| compound | symmetry | system | functional | result |
|---|---|---|---|---|
| Cu2IrZn3Zr3 | P-62m | - | HSE | density of states within about 0.2 eV of the Fermi level 0.575 states/eV per atom |
| GePdSe4 | P2/m | - | LDA+SOC | density of states within about 0.2 eV of the Fermi level 0.229 states/eV per atom |
| SSe3Sn3Te2 | P3m1 | in the unit cell of Zr3SSe3Te2 | HSE06+D3(BJ) | density of states within about 0.2 eV of the Fermi level 0.170 states/eV per atom |
| CoCu3 | R-3m | on the lattice of CoPt3 | GGA-PBEsol | density of states within about 0.2 eV of the Fermi level 0.798 states/eV per atom; mean Fermi velocity 3.818 10⁵ m/s; spin polarisation near the Fermi level -56.59 %; largest spin moment on one atom 1.841 μB |
| GeLa2Pt | Amm2 | - | GGA-PBEsol | density of states within about 0.2 eV of the Fermi level 0.564 states/eV per atom; mean Fermi velocity 3.183 10⁵ m/s; shear modulus (Hill average) 25.40 GPa; Young's modulus (Hill average) 68.62 GPa; Drude plasma energy (mean over directions) 2.693 eV; resistivity times mean free path, ρλ (mean over directions) 27.72 10⁻¹⁶ Ω m² |
| CrCu2Pd | P4/mmm | in the unit cell of CrPt2Pd | HSE | density of states within about 0.2 eV of the Fermi level 0.285 states/eV per atom; spin polarisation near the Fermi level 31.27 %; largest spin moment on one atom 4.044 μB |
| Al4NiSi | P4/mmm | in the unit cell of PtAl4Si | SCAN+rVV10 | density of states within about 0.2 eV of the Fermi level 0.308 states/eV per atom |
| GaOTi6 | R-3 | - | DFT-LDA | density of states within about 0.2 eV of the Fermi level 0.942 states/eV per atom |
| CSnTi3 | Pm-3m | - | LAK | density of states within about 0.2 eV of the Fermi level 1.159 states/eV per atom |
| AlCa2Ga | R3m | in the unit cell of Ba2GaAl | HSE06+D3(BJ) | density of states within about 0.2 eV of the Fermi level 0.314 states/eV per atom; mean Fermi velocity 4.560 10⁵ m/s |
| HfPt | P2_1/m | - | optB86b-vdW | density of states within about 0.2 eV of the Fermi level 0.464 states/eV per atom; mean Fermi velocity 4.148 10⁵ m/s |
| Ni2SbZn | Fm-3m | - | LDA (VWN) | density of states within about 0.2 eV of the Fermi level 0.359 states/eV per atom; mean Fermi velocity 6.768 10⁵ m/s |
| AsSc4Se3 | Cmmm | (001)-plane biaxial strain: +3%, cell clamped out of plane | r²SCAN | density of states within about 0.2 eV of the Fermi level 0.516 states/eV per atom; energy relative to the unstrained cell 21.50 meV/atom; mean in-plane stress, positive in tension 5.218 GPa |
| As2Au4Sr | R-3m | - | GGA-PBEsol | density of states within about 0.2 eV of the Fermi level 0.229 states/eV per atom; shear modulus (Hill average) 15.09 GPa; Young's modulus (Hill average) 42.56 GPa; elastic constant C11 136.5 GPa; elastic constant C12 105.3 GPa; elastic constant C13 47.45 GPa |
| CoHfZn | Cmcm | uniaxial [100] strain of +1.5% | r²SCAN | density of states within about 0.2 eV of the Fermi level 0.494 states/eV per atom; energy relative to the unstrained cell 1.574 meV/atom; uniaxial stress, positive in tension 2.400 GPa |
| Cu4P2Sr | R-3m | - | GGA-PBEsol | density of states within about 0.2 eV of the Fermi level 0.238 states/eV per atom; shear modulus (Hill average) 32.37 GPa; Young's modulus (Hill average) 87.76 GPa; elastic constant C11 189.8 GPa; elastic constant C12 86.30 GPa; elastic constant C13 54.60 GPa |
| Eu4SSe2Te | Cmmm | - | WC | density of states within about 0.2 eV of the Fermi level 1.775 states/eV per atom; spin polarisation near the Fermi level 93.93 %; largest spin moment on one atom 6.753 μB |
| LaPd2Y | P4/mmm | in the unit cell of LaYAg2 | HSE | density of states within about 0.2 eV of the Fermi level 0.667 states/eV per atom; mean Fermi velocity 5.620 10⁵ m/s |
| AlN5Sb4 | R3m | in the unit cell of In4AlN5 | r2SCAN+D3(BJ) | density of states within about 0.2 eV of the Fermi level 0.303 states/eV per atom |
| InZn | I4_1/amd | in the unit cell of InSn | r2SCAN+D3(BJ)-ATM | density of states within about 0.2 eV of the Fermi level 0.445 states/eV per atom; mean Fermi velocity 13.19 10⁵ m/s |
| Mg2PtAg | Fm-3m | - | GGA-PBEsol | density of states within about 0.2 eV of the Fermi level 0.308 states/eV per atom; mean Fermi velocity 10.58 10⁵ m/s; Drude plasma energy (mean over directions) 7.622 eV; resistivity times mean free path, ρλ (mean over directions) 9.286 10⁻¹⁶ Ω m² |
| Ag2Al2Cu2HfZr | P-4m2 | - | rev-vdW-DF2 | density of states within about 0.2 eV of the Fermi level 0.349 states/eV per atom |
| Pd2PtSc | P4/mmm | at 10 GPa | GGA-PBEsol | density of states within about 0.2 eV of the Fermi level 0.738 states/eV per atom; mean Fermi velocity 3.647 10⁵ m/s |
| AgBiSr | P-6m2 | - | rMS-RPBEl | density of states within about 0.2 eV of the Fermi level 0.216 states/eV per atom; mean Fermi velocity 3.940 10⁵ m/s |
| V2CSn MAX phase | P63/mmc | - | GGA-PBEsol | density of states within about 0.2 eV of the Fermi level 0.740 states/eV per atom; shear modulus (Hill average) 82.39 GPa; Young's modulus (Hill average) 208.4 GPa; elastic constant C11 232.4 GPa; elastic constant C12 59.38 GPa; elastic constant C13 127.0 GPa |
| CNb2Si | Pmm2 | - | rMS-RPBEl | density of states within about 0.2 eV of the Fermi level 0.568 states/eV per atom; mean Fermi velocity 2.647 10⁵ m/s |
| RhRuScZr | F-43m | - | mBEEF | density of states within about 0.2 eV of the Fermi level 0.351 states/eV per atom |
| Ag4Al3 | Immm | -1% biaxial strain in the (001) plane | HSE | density of states within about 0.2 eV of the Fermi level 0.223 states/eV per atom; energy relative to the unstrained cell 1.287 meV/atom; mean in-plane stress, positive in tension -1.388 GPa |
| BaHfSb2 | R-3m | - | GGA-PBEsol | density of states within about 0.2 eV of the Fermi level 0.234 states/eV per atom; mean Fermi velocity 6.126 10⁵ m/s; shear modulus (Hill average) 27.37 GPa; Young's modulus (Hill average) 70.42 GPa; elastic constant C11 86.19 GPa; elastic constant C12 27.68 GPa |
| Al3Rh | Cmcm | - | r2SCAN+rVV10 | density of states within about 0.2 eV of the Fermi level 0.339 states/eV per atom |
| ZrTiAs | I4/mmm | at 5 GPa | HSE | density of states within about 0.2 eV of the Fermi level 0.362 states/eV per atom |
| Br5ClK2Ru | I4mm | - | vdW-DF2 | density of states within about 0.2 eV of the Fermi level 0.622 states/eV per atom; spin polarisation near the Fermi level -99.75 %; largest spin moment on one atom 1.387 μB |